crystal & space group & case & method & remark & result \\
\hline
Ca$_{6}$HfSe$_{2}$S$_{6}$ & Fm$\bar{3}$m, cubic & - & PBEsol & - & volume 24.2 Å³ per atom \\
Cu$_{3}$S$_{2}$ & R32, rhombohedral & - & HISS & - & volume 15.6 Å³ per atom \\
Sr3CaLi2 & P4/mmm & on the lattice of Sr3CaZn2 & r2SCAN & - & resistivity from phonons at 300 K (in the basal plane) 23.14 μΩ cm; resistivity from phonons at 300 K (along c) 28.81 μΩ cm; electron-phonon coupling constant λ 0.319; electrons' mean free path at 300 K 8.728 nm \\
Ba$_{2}$LaTaO$_{6}$ & C2/m, monoclinic & - & PBEsol & - & bulk modulus 132 GPa \\
Mo2Ag2Cu & I4mm & at 4 GPa & HSE06 & - & volume 14.9 Å³ per atom \\
LaCa4Mg & P4/mmm & - & PBEsol & - & shear modulus (Hill average) 10.19 GPa; Young's modulus (Hill average) 26.38 GPa; elastic constant C11 39.20 GPa; elastic constant C12 6.59 GPa; elastic constant C13 18.46 GPa; elastic constant C33 27.30 GPa \\
Mo$_{2}$CrMn$_{3}$ & R$\bar{3}$m, rhombohedral & - & MACE-MPA-0 (machine-learned potential) & - & shear modulus (Hill average) 87.67 GPa; Young's modulus (Hill average) 230.4 GPa; elastic constant C11 318.2 GPa; elastic constant C12 151.6 GPa; elastic constant C13 145.1 GPa; elastic constant C33 342.2 GPa \\
BaAgSn & P4/nmm, tetragonal & - & PBEsol & - & density of states within about 0.2 eV of the Fermi level 0.700 states/eV per atom; shear modulus (Hill average) 17.80 GPa; Young's modulus (Hill average) 46.04 GPa; elastic constant C11 74.51 GPa; elastic constant C12 17.99 GPa; elastic constant C13 23.34 GPa \\
Y$_{6}$Al$_{2}$C & Fm$\bar{3}$m, cubic & - & WC & doubtful: it includes the strain energy of another functional's geometry & energy of formation -0.36 eV per atom \\
Zr$_{2}$HfNbSe$_{8}$ & C2/m, monoclinic & biaxially strained by +1% in the (100) plane & r²SCAN+rVV10 & - & volume 24.8 Å³ per atom \\
Pd$_{2}$CuZn$_{5}$ & I4/mmm, tetragonal & - & LDA & - & energy of formation -0.33 eV per atom \\
CuCd$_{2}$InSe$_{4}$ & Cm, monoclinic & biaxially strained by +1% in the (010) plane & r2SCAN & - & longest distance from Cd to its first shell of neighbours 2.709 Å; strain normal to the (010) plane -0.971 % \\
CaZnAg$_{4}$ & F$\bar{4}$3m, cubic & in the unit cell of CaMgAg$_{4}$ & r2SCAN & - & density of states within about 0.2 eV of the Fermi level 0.466 states/eV per atom; Drude plasma energy (mean over directions) 5.830 eV; resistivity times mean free path, ρλ (mean over directions) 11.81 10⁻¹⁶ Ω m² \\
RbKCaH$_{4}$ & I4mm, tetragonal & +5.4% [001]/[100] shear strain & LDA & - & energy relative to the unstrained cell 1.775 meV/atom; shear stress 0.583 GPa \\
ScCo$_{4}$Zn & F$\bar{4}$3m, cubic & [111] axis strained uniaxially by +1.5% & HSE06 & - & volume 14.0 Å³ per atom \\
InGaAlP3 & P3m1 & - & GFN1-xTB (tight binding) & - & lowest optical phonon at the zone centre (negative if imaginary) 50.22 cm⁻¹ \\